{"compound": "AlGaIn2As3N", "space_group": "#6", "method": "DFT-PBE", "mean N NN distance [angstrom]": 1.894, "mean As NN distance [angstrom]": 2.465}